compound	space group	system	theory	remark	result
amorphous In-Ga-Zn oxide (In:Ga:Zn = 2:1:1)	-	O atom (bonded to 2 In and 2 Ga; 3.89 Å from the defect) at interstitial H (charge +1; as a hydroxyl; nearest metals In at 2.6 Å, Ga at 2.6 Å, In at 2.7 Å, Ga at 2.8 Å and In at 2.8 Å)	HSE06 on r2SCAN geometries	such values missed their lab check; a learned potential made the glass	C_Q (e²qQ/h) of ¹⁷O 2.12 MHz
bare α-Al2O3(0001)	-	ordered monolayer of the thiol C11H22S (R-SH → RS* + H*, R = undec-10-enyl, H* on a surface anion), 3.41 molecules per nm², 2 per cell	rev-vdW-DF2	this kind of calculation missed its lab check; such changes were mostly too negative	work function shift ΔΦ on coating (vacuum-level step, excluding band bending) 1.30 eV
low-density non-crystalline InGaZnO4 (mass density 4.75 g/cm³)	-	In atom (with a share of the trapped electrons; neighbours O at 2.14, 2.18, 2.29 and 2.54 Å; nearest metal In at 2.86 Å; 1.94 Å from the defect) at an O vacancy (charge 0; the missing O was bonded to 3 In; nearest metals In at 1.9 Å, In at 2.1 Å, In at 2.4 Å, Ga at 3.3 Å and Ga at 3.6 Å)	HSE06 on r2SCAN geometries	such values missed their lab check, which had only other elements; a learned potential made the glass	indium-115 quadrupolar coupling C_Q -417 MHz; η (EFG) 0.62
monoclinic hafnium oxide	P21/c	Ca dopant on a Hf site (CaHf), net charge -2 e	PBEsol	-	distance between Ca and its nearest O neighbour 2.18 Å; Ca–O stretching force constant for the nearest O atom 5.2 eV/Å²; Ca–O distance to the 2nd nearest O atom 2.19 Å; Ca–O stretching force constant for the 2nd nearest O atom 4.7 eV/Å²; distance between Ca and its 3rd closest O neighbor 2.25 Å; Ca–O stretching force constant for the 3rd nearest O atom 3.8 eV/Å²
the reaction MoCpCl2* → MoCl2* + (Cp)* on Mo(110)	-	-	rev-vdW-DF2	this method puts whole depositions too far uphill	ΔE_rxn (species adsorbed separately) -0.51 eV
SOCl2 on trimethylsilylated α-cristobalite SiO2(101) (2.4 OSiMe3 and 2.4 OH per nm²)	-	adsorbed as the whole molecule, 0.61 per square nanometre	r2SCAN+rVV10	not checked against measurements; distant slab atoms move, so it may depend on the cell's size; one of several forms of this termination; at best metastable, as a reacted form is lower in r2SCAN+rVV10	E_ads (negative for stable adsorption) -0.51 eV
molybdenum phosphide (MoP)	P-6m2	Al solute, Δμ_i ≤ 0 and vacancy E_f ≥ 0 as the only bounds on the rich limits, no limits from other compounds	optB86b-vdW on r2SCAN geometries	the same calculation in r2SCAN missed its lab check	equilibrium activation energy Q for diffusion via P vacancies in the Mo-rich limit, measured from its lowest-energy site 3.68 eV; activation energy for P-vacancy-mediated diffusion at equilibrium under P-rich conditions, referenced to the most stable site 5.84 eV
Ru(0001), with a full layer of H in fcc hollows	-	C atom (bonded to 3 H and N; one of 8 alike) of intact adsorbed Zr(NMe2)4, coverage 0.99 per nm²	r2SCAN ΔSCF on r2SCAN+rVV10 geometries	not checked against measurements; partly dissociated, with a bond stretched by over 18%; a bond of the surface opens	C 1s XPS chemical shift vs. C bonded to 3 H and N in gas-phase Zr[N(CH3)2]4 (adsorbate-free surface work function added) -0.70 eV; initial-state part of the C 1s shift (relative to C bonded to 3 H and N in gaseous Zr(NMe2)4, after adding the adsorbate-free surface's work function) 0.94 eV; final-state (screening) part of the C 1s shift (relative to C bonded to 3 H and N in gaseous Zr(NMe2)4, after adding the adsorbate-free surface's work function) -1.64 eV
gas-phase dissociative ionization e⁻ + Si(OMe)3(OEt) → Si(OMe)3⁺ + OEt + 2 e⁻	-	-	ωB97M-V//ωB97X-D3(BJ)	not checked against measurements; a structure keeps a stray imaginary mode	reaction threshold energy from thermochemistry at 0 K 11.29 eV
gaseous GeOI	-	name: iodooxogermanium	CCSD(T)//ωB97X-D3(BJ)	not checked against measurements; probably a little low, as the bonds to iodine come out too short	VEA 3.08 eV; vertical detachment energy of the anion 3.72 eV
amorphous phase of In-Ga-Zn-O with 5:1:3 cation stoichiometry	-	O atom (neighbours Zn at 2.01 Å (which has 4 O), In at 2.13 Å (5 O), In at 2.15 Å (5 O), Zn at 2.16 Å (4 O); 2.31 Å from the defect) at an O vacancy (charge +2; the missing O was bonded to 2 In, 1 Ga and 1 Zn; nearest metals In at 2.3 Å, In at 2.3 Å, Zn at 2.5 Å, Ga at 2.9 Å and In at 3.3 Å)	r2SCAN	not checked against measurements; a learned potential made the glass; the structure isn't a minimum in HSE06; includes a lasting rearrangement of the glass; without the cell's charged background, about 0.2 eV higher per unit of positive charge; with the core hole its sign may differ	O 1s BE shift (initial state only) vs. mean O BE of the defect-free film 0.21 eV; initial-state O 1s core-level shift (CLS) from the same atom's binding energy in the pristine structure 0.48 eV
gaseous InBr3(NCMe)	-	name: (acetonitrile)tribromoindium	ωB97M-V without VV10//ωB97X-D3(BJ)	-	magnitude of the dipole moment 9.15 D
tungsten hexafluoride (WF6)	Pnma	-	RPBE//rev-vdW-DF2	not checked against measurements; has imaginary modes	ΔH_f(298 K) from W(s) and F2(g, 1 bar), harmonic approximation -2.619 eV per atom
Si(111) with an on-top H monolayer (one per top Si) in which F replaces H at an areal density of 7.8 nm⁻²	-	recoil ejection of F from the surface, PKA: outermost F with 1 F–Si bond to the surface, E_PKA = 6.778 eV, direction: outward normal, cell: 1.15 nm², temperature: 0 K, one trajectory	r2SCAN molecular dynamics	-	max. F restoring force 4.35 eV/Å; vertical rise Δz of F at maximum force 0.53 Å; θ_exit (from the surface normal, as the F comes clear) 0 degrees; lateral KE of the ejected F as it comes clear 0.00 eV; substrate kinetic energy as the fluorine atom escapes from the surface 0.25 eV; largest substrate-atom displacement u_max at the instant the emitted F gets clear 0.58 Å
clean NiSi(010) (Pnma setting, b the shortest axis)	-	etch step XeF2(g) → 2 F (each on 1 Si) + Xe (on 1 Ni) (XeF2 breaking its Xe-F bond), A = 1.13 nm² per surface cell	r2SCAN+rVV10	the surface is metastable, as it has a lower form	zero-point contribution to the reaction energy, referenced to the separated reactants and taken to the product 0.05 eV
zincite (zinc oxide)	-	Br dopant on an O site (BrO), dopant-favourable growth limit, (Δμ_Br, Δμ_O) = (-1.57, -3.28) eV with respect to the elements	r2SCAN with HSE06 band edges + a hydrogenic model with r2SCAN's band mass	not converged with the cell's size; not checked against measurements	charge-state 0 formation energy (E_F at the VB maximum) 1.25 eV